DFT results

r2SCAN meta-GGA gives Na2Mo3Se4 [P-1] a V/N of 21.1 Å^3/atom.

r2SCAN meta-GGA gives the (100) surface of Ta3Co2Si [Fd-3m] a workfunction of 4.78 eV.

DFT (PBEsol) predicts that a (10-12)-oriented surface of Y2Pt4GaPb [P-3m1] has a surface energy of 1.23 J/m².

a search for hops corrected in HSE06 (with a learned potential, which alone relaxed some or all structures) gives InGaO3 [R-3] (ion: Cu, by: interstitial, directions: 1) a lowest barrier to long-range interstitial Cu migration with the HSE06 hybrid functional of 1.53 eV.

r2SCAN meta-GGA predicts that Ti6Ni17Ge7 [I4mm] has a magnetization M of 0.00 μB per atom.

r2SCAN+rVV10 gives BaYO2 [R-3m] a V/N of 16.7 Å^3/atom.

r2SCAN+rVV10 predicts that LiReO2F4 [P-421m] has a ρ_calc of 5.29 g/cm3, an energy relative to competing phases of -31 meV per atom and an energy of cohesion of 4.81 eV per atom.

B3LYP predicts that Ca27PdC26Se9 [P3m1] has a calculated E_gap of 1.82 eV.

r2SCAN+rVV10 predicts that BaB2O4 [R3c] has a calculated E_gap of 5.44 eV. Experimentally, it has a band gap of 6.2 eV (β, single crystal, 298 K, direct).

r2SCAN+rVV10 gives NaLa3Te4 [P63/mmc] a shear modulus of 14 GPa and a Young's modulus of 37 GPa.

r2SCAN meta-GGA predicts that the (0001) surface of CoAl2VO6 [R3] (remark: may be polar) has a surface energy of 1.31 J/m².

r2SCAN meta-GGA gives Ba2ZnGaAsO3 [P21/c] a V/N of 18.4 Å^3/atom.

r2SCAN+rVV10 predicts that Zn5Te4S [Imm2] has a shear modulus of 27 GPa and a Young's modulus of 69 GPa.

r2SCAN+rVV10 gives Sr5Bi2Te2 [P21] an E_f of -1.50 eV per atom.

r2SCAN meta-GGA gives Sr2ZnUO6 [P21/c] an E_f of -3.01 eV per atom.

r2SCAN+rVV10 gives Sb7Te [R-3m] a ρ_calc of 6.75 g/cm3, an energy relative to competing phases of 55 meV per atom, an energy of cohesion of 2.73 eV per atom and a density of states at the Fermi level of 0.38 per eV per atom.

DFT (PBEsol) gives NaMg4Ta4WRu2 [P4/mmm] a bulk elastic modulus of 73 GPa.

r2SCAN meta-GGA predicts that Mn4Rh3Pd2Cd3 [P4/mmm] has a highest magnetic moment on any atom of 4.03 μ_B, a magnetic polarization J of 0.00 T, an absolute spin polarisation at the Fermi level of 0.00 % and a min(E_non-FM) − EFM of -17 meV per magnetic atom.

r2SCAN meta-GGA predicts that a (310)-oriented surface of Ti2WRu5B2 [P4/mbm] has a surface energy of 3.00 J/m².

r2SCAN meta-GGA predicts that a (1-10)-oriented surface of NaSr3SiS3 [P-1] has a VBM depth below vacuum of 3.72 eV.

r2SCAN meta-GGA predicts that LaCo2Al9 [P6/mmm] has a ρ_calc of 4.06 g/cm3, an energy relative to competing phases of -13 meV per atom, an energy of cohesion of 4.23 eV per atom and a density of states at the Fermi level of 0.30 per eV per atom.

r2SCAN+rVV10 predicts that BaTm2Te4 [Pnma] has an E_f of -1.81 eV per atom.

r2SCAN meta-GGA gives HfTa3C4 [Pm-3m] a shear modulus of 229 GPa and a Young's modulus of 553 GPa.

r2SCAN meta-GGA predicts that a neutral vacant selenium site (Va_Se) in Ba8Bi3AsSe2 [P1] has a ΔM_tot per vacancy of 0.00 μ_B.

r2SCAN+rVV10 predicts that Ba2InSbSe5 [Cmc21] has an E_f of -1.40 eV per atom.

r2SCAN+rVV10 predicts that a (111)-oriented surface of W2Fe2GaSb [I-42d] (non-spin-polarized) (remark: may be polar) has a surface energy of 2.88 J/m².

r2SCAN meta-GGA gives a neutral vacant nitrogen site (Va_N) in AlTi3N4 [Pm-3m] (N-rich regime) a formation energy E_f of 2.63 eV.

r2SCAN meta-GGA predicts that TiTaB3 [Cmcm] has a V/N of 9.6 Å^3/atom.

HSE06 hybrid DFT predicts that AgTa3Se6 [Cmc21] has a calculated E_gap of 0.00 eV.

r2SCAN+rVV10 predicts that Ba5BeB2N6 [I4/mmm] has a calculated direct gap Eg^dir of 2.11 eV.

r2SCAN meta-GGA gives Mg2PtO4 [I-42d] an E_f of -2.01 eV per atom.

r2SCAN meta-GGA predicts that InGa3O6 [P-1] has an E_f of -2.02 eV per atom.